Simulation summary

We ran HSE06 hybrid DFT on Si-site Rh in 4H-SiC (P6_3mc, #186) (4H polytype, charge -1, spin 1, on the hexagonal site of Si, about Cs symmetry, nucleus: Si with 4 C at 1.85 to 1.89 Å, 3.08 Å from the atom with the most spin, mean of 2 alike) (remark: the ground state is unsure; the isotropic part lacks core polarization) and found that its ²⁹Si Fermi contact term is -8.50 MHz and its anisotropic ²⁹Si hyperfine constant b (A∥ = a + 2b) is -0.45 MHz. We ran DD-PBE0 on HSE06 geometries on substitutional Au paired with the Na interstitial in diamond cubic Si (Fd-3m, #227) (charge -1, spin 1/2, about C1 symmetry, nucleus: Si with 4 Si at 2.35 to 2.36 Å, 3.83 Å from the atom with the most spin) (remark: the isotropic part lacks core polarization) and found that its ²⁹Si Fermi contact term is -21.0 MHz and its anisotropic ²⁹Si hyperfine constant b (A∥ = a + 2b) is -3.55 MHz. We ran r2SCAN on HSE06 geometries on Si-site B paired with the F interstitial in zinc-blende SiGe (F-43m, #216) (an ordered alloy, charge -1, spin 1/2, about C3v symmetry, nucleus: Si with 4 Ge at 2.39 to 2.40 Å, 5.55 Å from the atom with the most spin, mean of 3 alike) (remark: this charge is never the stable one; probably depends on the cell's size; the isotropic part lacks core polarization) and found that its ²⁹Si Fermi contact term is -36.7 MHz and its anisotropic ²⁹Si hyperfine constant b (A∥ = a + 2b) is -2.49 MHz. When C on O's site next to S on O's site in α-quartz SiO2 (P3221) (charge +1, spin 1/2, about C1 symmetry, nucleus: Si with 3 O at 1.61 Å and 1 C at 1.86 Å, 1.86 Å from the atom with the most spin) is calculated with r2SCAN on HSE06 geometries (remark: the isotropic part lacks core polarization), the ²⁹Si Fermi contact term is 42.0 MHz and the anisotropic ²⁹Si hyperfine constant b (A∥ = a + 2b) is 1.14 MHz. When interstitial Ir in beta-Si3N4 (P63/m) (charge +1, spin 1, about S6 symmetry, nucleus: Si with 4 N at 1.71 to 1.76 Å, 2.81 Å from the atom with the most spin, mean of 6 alike) is calculated with PBEsol on HSE06 geometries (remark: the isotropic part lacks core polarization), the ²⁹Si Fermi contact term is 0.66 MHz and the anisotropic ²⁹Si hyperfine constant b (A∥ = a + 2b) is -0.49 MHz. We ran HSE06 hybrid DFT on Zr-site La paired with a vacancy on the O sublattice in zircon-type ZrSiO4 (charge +2, spin 1/2, about C1 symmetry, nucleus: Si with 4 O at 1.60 to 1.65 Å, 1.65 Å from the atom with the most spin) (remark: the defect's images may have set the spin's place; the isotropic part lacks core polarization) and found that its ²⁹Si Fermi contact term is 25.7 MHz and its anisotropic ²⁹Si hyperfine constant b (A∥ = a + 2b) is -0.91 MHz. We ran DD-PBE0 on HSE06 geometries on Si-site Cr in sinoite (Si2N2O) (charge -1, spin 3/2, about C1 symmetry, nucleus: Si with 1 O at 1.64 Å and 3 N at 1.69 to 1.74 Å, 2.99 Å from the atom with the most spin) (remark: the isotropic part lacks core polarization) and found that its ²⁹Si Fermi contact term is -8.37 MHz and its anisotropic ²⁹Si hyperfine constant b (A∥ = a + 2b) is -0.73 MHz.